Calculated properties

With ωB97M-V//PBE0-D3(BJ), we obtain for the gas-phase reaction ZnHMe → ZnH + Me (remark: this method missed its lab check) a bond dissociation enthalpy at 298 K of 311.9 kJ mol⁻¹, a G(products) − G(reactants) at 298 K and 1 bar of 268 kJ mol⁻¹, a G(products) − G(reactants) at 500 K and 1 bar of 239 kJ mol⁻¹ and a G(products) − G(reactants) at 700 K and 1 bar of 209 kJ mol⁻¹.
With PBE0-D3(BJ)//ωB97X-D3(BJ), we obtain for gaseous MoOCl(NEtMe) (name: chloro(ethylmethylamido)oxomolybdenum) (remark: not checked against measurements) a vertical detachment energy of the anion of 1.27 eV.
With DFT (r2SCAN), we obtain for O_i in a supercell of m-ZrO2(010) between TiN(001) electrode slabs with an added 5.5 O per nm² (1.8 Å from the outermost electrode layer at interface 2, areal density 9.2×10¹³ cm⁻²) (remark: one site in one model; the defect moves or rebonds away from this site) a Bader electrons gained by the electrode from the defect of -0.87, a closest-neighbor bond length of the O atom, to Ti of 1.76 Å and a charge state of the O atom by Bader charge partitioning of -1.11 e.
With HSE06 on r2SCAN+rVV10 geometries, we obtain for polar orthorhombic (Pca21) HfO2 with Sn on 12.5% of the cation sites (stress-free, one quasi-random Hf28Sn4O64 cell, uniform polarization reversal with oxygen crossing the cation planes, through Pbcm) a calculated electronic band gap (at the transition state) of 5.36 eV.